formula & symmetry & functional & calculated smallest direct gap [eV] \\
\hline
cubic RbPbBr3 & Pm-3m & GW (G₀W₀@PBE) & 2.776 \\